{"compound": "Ga2TeS2", "space_group": "Cc", "method": "r2SCAN+rVV10", "mean Bader basin volume (Ga) [Å³]": 14.4, "mean Bader basin volume (Te) [Å³]": 36.2, "mean Bader basin volume (S) [Å³]": 29.6}
{"compound": "orthorhombic NH3SO3", "space_group": "Pbca, no. 61", "method": "r2SCAN+rVV10", "mean Bader basin volume (N) [Å³]": 12.0, "mean Bader basin volume (H) [Å³]": 2.3, "mean Bader basin volume (S) [Å³]": 4.2, "mean Bader basin volume (O) [Å³]": 16.5}
{"compound": "tetragonal LaSeS", "space_group": "P4/nmm, no. 129", "method": "DFT (r2SCAN)", "mean Bader basin volume (La) [Å³]": 20.3, "mean Bader basin volume (Se) [Å³]": 24.6, "mean Bader basin volume (S) [Å³]": 27.8}
{"compound": "orthorhombic Tb2Al3Ge4", "space_group": "Cmce, no. 64", "method": "DFT (r2SCAN)", "mean Bader basin volume (Tb) [Å³]": 17.5, "mean Bader basin volume (Al) [Å³]": 9.4, "mean Bader basin volume (Ge) [Å³]": 27.4}
{"compound": "TlMgScCl6", "space_group": "P-31c", "method": "r2SCAN+rVV10", "mean Bader basin volume (Tl) [Å³]": 32.7, "mean Bader basin volume (Mg) [Å³]": 5.5, "mean Bader basin volume (Sc) [Å³]": 9.6, "mean Bader basin volume (Cl) [Å³]": 32.5}
{"compound": "ZrNb2Mo", "space_group": "Immm", "method": "DFT (r2SCAN)", "mean Bader basin volume (Zr) [Å³]": 15.3, "mean Bader basin volume (Nb) [Å³]": 18.7, "mean Bader basin volume (Mo) [Å³]": 21.2}
{"compound": "monoclinic KP2Po", "space_group": "P21/m, no. 11", "method": "r2SCAN+rVV10", "mean Bader basin volume (K) [Å³]": 21.9, "mean Bader basin volume (P) [Å³]": 22.9, "mean Bader basin volume (Po) [Å³]": 49.4}
{"compound": "monoclinic Ge2Ta2O8(SO4)", "space_group": "Cc, no. 9", "method": "DFT (r2SCAN)", "mean Bader basin volume (Ge) [Å³]": 7.9, "mean Bader basin volume (Ta) [Å³]": 9.2, "mean Bader basin volume (S) [Å³]": 3.5, "mean Bader basin volume (O) [Å³]": 16.8}
{"compound": "BaAg2VSe3S", "space_group": "P1", "method": "r2SCAN+rVV10", "mean Bader basin volume (Ag) [Å³]": 21.3, "mean Bader basin volume (Ba) [Å³]": 26.7, "mean Bader basin volume (V) [Å³]": 11.1, "mean Bader basin volume (Se) [Å³]": 31.0, "mean Bader basin volume (S) [Å³]": 27.8}
{"compound": "orthorhombic NaCe3S6", "space_group": "Cmc21, no. 36", "method": "DFT (r2SCAN)", "mean Bader basin volume (Na) [Å³]": 9.6, "mean Bader basin volume (Ce) [Å³]": 19.1, "mean Bader basin volume (S) [Å³]": 29.8}
{"compound": "trigonal Ac3Cu2AlO9", "space_group": "P-3m1, no. 164", "method": "DFT (r2SCAN)", "mean Bader basin volume (Cu) [Å³]": 7.2, "mean Bader basin volume (Al) [Å³]": 3.1, "mean Bader basin volume (Ac) [Å³]": 19.2, "mean Bader basin volume (O) [Å³]": 11.4}
{"compound": "orthorhombic MnFe14Si", "space_group": "Cmmm, no. 65", "method": "DFT (r2SCAN)", "mean Bader basin volume (Mn) [Å³]": 11.1, "mean Bader basin volume (Fe) [Å³]": 11.6, "mean Bader basin volume (Si) [Å³]": 14.1}
{"compound": "monoclinic MgAu3In5", "space_group": "C2/c, no. 15", "method": "DFT (r2SCAN)", "mean Bader basin volume (Mg) [Å³]": 7.1, "mean Bader basin volume (Au) [Å³]": 29.3, "mean Bader basin volume (In) [Å³]": 22.6}
{"compound": "orthorhombic Sr3Au11", "space_group": "Immm, no. 71", "method": "DFT (r2SCAN)", "mean Bader basin volume (Sr) [Å³]": 18.3, "mean Bader basin volume (Au) [Å³]": 23.4}
{"compound": "hexagonal CaLa4Si3O13", "space_group": "P63, no. 173", "method": "DFT (r2SCAN)", "mean Bader basin volume (Ca) [Å³]": 11.8, "mean Bader basin volume (La) [Å³]": 18.3, "mean Bader basin volume (Si) [Å³]": 2.8, "mean Bader basin volume (O) [Å³]": 15.0}
{"compound": "RbBiS2", "space_group": "R-3m", "method": "r2SCAN+rVV10", "mean Bader basin volume (Rb) [Å³]": 27.5, "mean Bader basin volume (Bi) [Å³]": 22.3, "mean Bader basin volume (S) [Å³]": 31.8}
{"compound": "Li3LaSe3", "space_group": "R-3", "method": "DFT (r2SCAN)", "mean Bader basin volume (Li) [Å³]": 3.9, "mean Bader basin volume (La) [Å³]": 22.0, "mean Bader basin volume (Se) [Å³]": 44.5}
{"compound": "SrFeIrP2", "space_group": "I-4m2", "method": "DFT (r2SCAN)", "mean Bader basin volume (Sr) [Å³]": 18.5, "mean Bader basin volume (Fe) [Å³]": 11.5, "mean Bader basin volume (Ir) [Å³]": 20.1, "mean Bader basin volume (P) [Å³]": 20.3}
{"compound": "orthorhombic La2WO6", "space_group": "Pbca, no. 61", "method": "DFT (r2SCAN)", "mean Bader basin volume (La) [Å³]": 18.4, "mean Bader basin volume (W) [Å³]": 9.0, "mean Bader basin volume (O) [Å³]": 14.1}
{"compound": "triclinic PrMnGeO5", "space_group": "P-1, no. 2", "method": "r2SCAN+U", "mean Bader basin volume (Pr) [Å³]": 16.7, "mean Bader basin volume (Mn) [Å³]": 8.1, "mean Bader basin volume (Ge) [Å³]": 7.8, "mean Bader basin volume (O) [Å³]": 13.6}
{"compound": "tetragonal AgAuTe2", "space_group": "P4/mmm, no. 123", "method": "DFT (r2SCAN)", "mean Bader basin volume (Ag) [Å³]": 19.2, "mean Bader basin volume (Au) [Å³]": 22.9, "mean Bader basin volume (Te) [Å³]": 27.5}
{"compound": "cubic Co3MnS4", "space_group": "P-43m, no. 215", "method": "DFT (r2SCAN)", "mean Bader basin volume (Co) [Å³]": 12.8, "mean Bader basin volume (Mn) [Å³]": 10.5, "mean Bader basin volume (S) [Å³]": 26.4}
{"compound": "monoclinic KAcCu2H6", "space_group": "C2/c, no. 15", "method": "DFT (r2SCAN)", "mean Bader basin volume (K) [Å³]": 22.1, "mean Bader basin volume (Ac) [Å³]": 26.0, "mean Bader basin volume (Cu) [Å³]": 16.2, "mean Bader basin volume (H) [Å³]": 11.1}
{"compound": "hexagonal Ba3YB9O18", "space_group": "P63/m, no. 176", "method": "DFT (r2SCAN)", "mean Bader basin volume (Ba) [Å³]": 24.8, "mean Bader basin volume (Y) [Å³]": 12.4, "mean Bader basin volume (B) [Å³]": 1.5, "mean Bader basin volume (O) [Å³]": 15.5}